Neutral Li_Si in NaLiSiH6 (P312, No. 149) (72 atoms/cell) was studied in HSE06, where its computed widest gap near the Fermi level equals 1.834 eV and its computed gap between filled and empty levels equals 0.000 eV. Neutral Pd_Ni in Pd3NiGe4 (Pm, No. 6) (32-atom supercell, referenced to the pure elements) was studied in LDA (remark: doubtful: it includes the strain energy of another functional's geometry), where its defect formation energy equals -0.49 eV. A (010)-oriented surface of GaAl4As2Sb3 (Cm, No. 8) (6.3 Å slab) was studied in r²SCAN, where its ionization potential equals 5.24 eV. W_Ti in TiCoNiGa (F-43m, No. 216) (1 of 8 replaced) was studied in PET-OMat-S (machine-learned potential), where its substitution energy equals 1.84 eV.